DFT results

## α-AlF3(01-12) at its sixfold site, reaction Al* + THF(g) → Al(THF)* at a top Al atom (originally bonded to 6 F), 1.92 nm² cell
r²SCAN+rVV10 results
remark: not checked against measurements; a state may be metastable
ΔE_rxn for the ligand-uptake step: -1.86 eV

## HfF4 surface with (-111) orientation, reaction HfCl3* + F* + SiCl4(g) → HfCl4* + SiFCl3(g) at a top Hf atom (originally bonded to 6 F), simulation cell with a 1.78 nm² cross-section parallel to the surface
r²SCAN+rVV10 results
remark: not checked against measurements; a state may be metastable
ΔE_rxn for the ligand-uptake step: 0.32 eV

## fluorinated (-111)-oriented slab of monoclinic ZrO2 with 18.0 × 10¹⁴ fluorine atoms per cm², reaction Zr(NH2)* + F* + NH3(g) → Zr(NH2)2* + HF(g) at a top Zr atom (originally bonded to 6 F; already out on the surface, 6.4 Å from its lattice site), surface: rebuilt, cell area: 1.33 nm²
ωB97M-V//r²SCAN+rVV10 results
remark: not checked against measurements; a state may be metastable; includes a rearrangement of the surface; the surface has many rebuilt forms, and lower ones may exist; the surface is metastable, as it has a lower form
ΔE_rxn for the ligand-uptake step: 0.92 eV